transition-state theory on HSE06-D3(BJ)//r2SCAN+rVV10 with a ωB97M-V cluster correction gives the etch step (*Si)GeHF2 + HF(g) → *SiH + GeHF3(g) (HF breaking the last Ge-Si back bond) on (111)-oriented silicon in which every top surface atom carries one H atom (1.15 nm² surface cell) (remark: r2SCAN+rVV10 missed its lab check on barriers) a log10(r/s⁻¹) for barrier crossing per vacant site from the gas at 1 Torr and 25 °C of -26.3, a log10(r/s⁻¹) for barrier crossing per vacant site from the gas at 1 Torr and 250 °C of -14.0, a log10(r/s⁻¹) for barrier crossing per vacant site from the gas at 1 Torr and 600 °C of -7.3, a log10 of the elementary-step rate constant in s⁻¹ from the adsorbed state at T = 25 °C of -21.6, a log10 of the elementary-step rate constant in s⁻¹ from the adsorbed state at T = 250 °C of -7.3 and a log10 of the elementary-step rate constant in s⁻¹ from the adsorbed state at T = 600 °C of 0.3.
transition-state theory on r2SCAN+rVV10 gives the etch step (*O)3SiF + CF2(g) → (*O)2SiF-CF2-*O (CF2 inserting into the Si-O back bond) on F/α-cristobalite SiO2(101) at a coverage of 4.9 nm⁻² (1.63 nm² surface cell) (remark: this method missed its lab check on barriers) a log10(r/s⁻¹) for barrier crossing per vacant site from the gas at 1 Torr and 25 °C of -4.9, a log10(r/s⁻¹) for barrier crossing per vacant site from the gas at 1 Torr and 250 °C of -2.4, a log10(r/s⁻¹) for barrier crossing per vacant site from the gas at 1 Torr and 600 °C of -0.9, a log10 of the elementary-step rate constant in s⁻¹ from the adsorbed state at T = 25 °C of 1.5, a log10 of the elementary-step rate constant in s⁻¹ from the adsorbed state at T = 250 °C of 5.3 and a log10 of the elementary-step rate constant in s⁻¹ from the adsorbed state at T = 600 °C of 7.3.